Calculated properties

formula & space group & functional & remark & Pugh's ratio B/G & speed of sound (longitudinal) [km s⁻¹] & transverse sound velocity [km s⁻¹] & average sound velocity [km s⁻¹] & ΘD [K] & lower limit of lattice thermal conductivity [W/mK] \\
\hline
Lu7 Pd2 Te2 & Imm2 & r2SCAN meta-GGA & metallic, and in good metals electrons carry most of the heat & 2.09 & 3.39 & 1.83 & 2.04 & 207 & 0.45 \\